amorphous In-Ga-Zn oxide (In:Ga:Zn = 1:1:4), O atom (bonded to 4 Zn at 1.98 to 2.05 Å), defect-free, quenched sample 4 / HSE06 on r2SCAN geometries (remark: such values missed their lab check; a learned potential made the glass) / C_Q (e²qQ/h) of ¹⁷O 2.07 MHz
Mo_5/TiN(100) (clean surface), most stable structure located, not reacted with the substrate / r2SCAN+rVV10 (remark: this method missed its lab check; the program warned about an electronic state) / per-atom dissociation energy of the supported cluster into isolated adatoms 1.97 eV / binding energy of one atom to the rest of the adsorbed cluster, relative to an isolated adatom (positive if bound) 2.01 eV / formation energy per atom with respect to bulk metal 2.02 eV / average binding energy per atom of the supported cluster, free-atom reference (positive = bound) 3.96 eV / E_frag (3 + 2 atoms, fragments adsorbed) 3.18 eV
gas-phase dissociation IrCp(py)⁻ (rearranged) → Ir(py) + Cp⁻, py: pyridine / ωB97M-V//ωB97X-D3(BJ) (remark: not checked against measurements; the ion is at best metastable; a dipole-bound anion wouldn't show in this basis) / D(0 K) 3.24 eV
gas-phase reaction SiH3(NHiPr) → SiH3 + NHiPr / PBE0-D3(BJ) / reactant Si-N distance to the leaving group 1.714 Å / total Mayer-Wiberg bond order to the leaving ligand 0.91 / relaxed bond stiffness (inverse compliance) of the bond being cleaved 410 N/m / Bader fragment charge of the leaving ligand before dissociation -0.77 e / electronic dissociation energy to unrelaxed fragments 409 kJ/mol
an O vacancy with added Se near the interface of amorphous SiO2 on amorphous InGaZnO4 (model 2), 0.5 Å into the amorphous InGaZnO4 from interface 1 / HISS (remark: one site in one model; a metastable level in HSE06; the glass itself may hold the carrier; includes a wider rearrangement of the stack; the same calculation in HSE06 missed its lab check) / +2/+1 trap level above the valence band edge of amorphous InGaZnO4 2.68 eV
Cu substituting for Al at the Σ5 (310)[001] symmetric tilt grain boundary in RuAl with the CsCl structure, one segregated atom for every 0.84 nm² of boundary / RPBE (remark: not checked against measurements) / free-surface minus interface segregation energy per solute atom (Rice-Wang, negative = embrittling), with the solute at its as-cleaved surface site 0.21 eV
zinc-blende GaAs, Cl substitutional on As (Cl_{As}), defect charge +2, carrier-phonon scattering not included / PBEsol (partly with r2SCAN force constants) + T-matrix and Boltzmann transport (remark: the same calculation in r2SCAN missed its lab check on dopants that give free carriers; the defect's scattering is probably a little low) / lattice thermal conductivity at 300 K for a defect concentration of 1 × 10¹⁷ cm⁻³ 35.9 W m⁻¹ K⁻¹ / phononic thermal conductivity at 300 K with 1 × 10¹⁸ defects per cubic centimeter 35.1 W m⁻¹ K⁻¹ / κL at 300 K with 1 × 10¹⁹ defects/cm³ 30.4 W m⁻¹ K⁻¹ / lattice contribution to the thermal conductivity at 300 K with 1 × 10²⁰ defects per cm³ 18.0 W m⁻¹ K⁻¹ / lattice thermal conductivity (LTC) with 1 × 10^21 defects/cm^3 at T = 300 K 6.90 W m⁻¹ K⁻¹
fragmentation of surface-bound Ru(acac)(CO) into Ru(CO) and acac adsorbates on ruthenium (10-11), acac: acetylacetonate / rev-vdW-DF2 (remark: the barrier may be too low, as DFT didn't follow the whole path) / ruthenium-oxygen distance in the activated complex (bond being broken) 2.82 Å / abs(ν_imag) at the TS, rigid slab 25 cm⁻¹ / net QTAIM charge on the adsorbate in the transition state -1.17 e / E_ZPE(TS) − E_ZPE(IS) -0.03 eV
P42/nmc tetragonal ZrO2, Er on 6.25% of cation sites, compensating O vacancies on 1.56% of O sites, in-plane lattice fixed to the polar phase's (111) plane at 0% biaxial strain, most stable orientation of this phase, one Zr30Er2O63 special quasirandom structure / r2SCAN+rVV10 / volume per cation 33.78 Å3 / mean biaxial stress (tension positive) 0.6 GPa
diamond cubic Si (Fd-3m), Mo on Si's site, charge -1, spin 1/2, about D2d symmetry / HSE06 / spin population summed over all Mo atoms 1.01 electrons / spin population summed over all Si atoms -0.01 electrons
monoclinic HfO2 (P21/c), B on Hf's site, net spin 1 μB at charge 0 and 0 μB at charge -1 / HSE06 (remark: it has rearranged away from the named sites; such energies were too low in their lab check) / vertical PL energy, conduction band electron captured by the defect at q = 0 3.34 eV
pristine Co(0001), dicarbonyl(methylcyclopentadienyl)(nitrosyl)molybdenum adsorbed, A = 0.84 nm² per cell / r2SCAN+rVV10 / shift in the slab cell's dipole moment caused by adsorption (positive end towards vacuum counted as positive) 0.60 e Å / ΔΦ -1.29 eV / vibrational zero-point term in the adsorption energy -0.05 eV / harmonic adsorption entropy at 250 °C and 1 bar -240 J/(mol K)
bulk Al2O3 crystal (R-3c), etch reaction 1/2 Al2O3(s) + 3 HCl(g) + PMe3(g) → AlCl3(PMe3)(g) + 1.5 H2O(g) / ωB97M-V//r2SCAN+rVV10 (remark: only r2SCAN+rVV10 has a lab check's verdict) / overall reaction energy per removed atom 0.04 eV
bare rutile TiO2(110), etch step CF4(g) → CF3 (on 1 O and 1 Ti) + F (on 1 Ti) (CF4 breaking its C-F bond), 1.15 nm² cell / HSE06-D3(BJ)//r2SCAN+rVV10 (remark: not checked against measurements; sensitive to the slab's thickness) / E(TS) − E(adsorbed state) 2.64 eV / energy of the TS referenced to the separated reactants 2.34 eV / energy barrier for the back reaction 3.95 eV / maximum energy climb along the reaction path, from any state to a later one 2.64 eV
electron-attachment-induced cleavage of vapor-phase (COF)2 into neutral OCFCO and the atomic fluorine anion, parent molecule: oxalyl fluoride / ωB97M-V//ωB97X-D3(BJ) (remark: not checked against measurements) / thermochemical onset at 0 K 1.64 eV
gas-phase dissociative electron attachment e⁻ + NHiPr → NiPr⁻ + H, parent molecule: isopropylaminyl radical / CCSD(T)//ωB97X-D3(BJ) (remark: not checked against measurements) / thermochemical onset at 0 K 3.32 eV
gas-phase dissociation SeMe(vinyl)⁻ (in loosely held pieces) → Se(vinyl) + CH3⁻ / ωB97M-V//ωB97X-D3(BJ) (remark: not checked against measurements; the ion is at best metastable) / D(0 K) 2.08 eV
WSi2 (#139), C11b structure, (110)[1-11] shear superimposed on a constant hydrostatic tensile stress of 2 GPa, other stress components relaxed, stress and strain relative to the hydrostatic state / GGA-PBEsol / true (Cauchy) shear stress when sheared by 1.4% 2.69 GPa / true (Cauchy) shear stress when sheared by 3.5% 6.65 GPa / true (Cauchy) shear stress when sheared by 7% 12.8 GPa / true (Cauchy) shear stress when sheared by 10.5% 18.0 GPa / true (Cauchy) shear stress when sheared by 14% 22.2 GPa / true (Cauchy) shear stress when sheared by 17.5% 25.4 GPa
BaTiO3 in the perovskite structure with 1 Y and 1 F substituting for Ti and O, respectively, per 8 f.u., lowest-energy config. found, stress = 0, SG P1, pseudocubic a ≤ b ≤ c / LDA (remark: not checked against measurements) / unit-cell dimension a 3.990 Å / b 4.008 Å / lattice parameter c 4.025 Å / volume per formula unit 64.35 Å3 / mean interoctahedral B–X–B bond angle 172.5 deg / maximum deviation of the cell angles from 90° 0.2 deg
aqueous-phase [In(C3H3NS)(H2O)5]3+, octahedral, singlet, ligand bound by 1 ring N; ligand, in any protonation state: thiazole / ωB97M-V/SMD//B3LYP-D4 with no outer waters / IAO charge on In 1.71 e / intrinsic atomic orbital charge on the thiazole ligand 0.31 e / IAO charge per coordinated H2O (avg.) 0.20 e / most positive IAO partial charge among the hydrogen atoms 0.449 e
gaseous FCN, name: cyanogen fluoride / r2SCAN-D4//ωB97X-D3(BJ) / adiabatic ionization energy 12.95 eV
low-density non-crystalline InGaZnO4 (mass density 4.75 g/cm³), O atom (bonded to 3 In; 3.18 Å from the defect) at an O vacancy (charge 0; the missing O was bonded to 2 In, 1 Ga and 1 Zn; nearest metals Zn at 1.8 Å, Ga at 1.9 Å, In at 2.6 Å, In at 2.6 Å and Ga at 3.3 Å) / HSE06 on r2SCAN geometries (remark: such values missed their lab check; a learned potential made the glass) / C_Q (e²qQ/h) of ¹⁷O 5.35 MHz
RhO(cod) adsorbed on Rh(111), cod: 1,5-cyclooctadiene / optB88-vdW//rev-vdW-DF2 (remark: the same calculation in rev-vdW-DF2 missed its lab check) / E_f (vs. Rh(s), CH4(g), H2O(g), H2(g)) 6.90 eV
Mo(s) formation from MoBr4(g) and 4 SiH(CH3)3(g) with 4 SiBr(CH3)3(g) and 2 H2(g) as by-products / CCSD(T) with measured sublimation enthalpies / enthalpy change of the reaction at 298 K -4.22 eV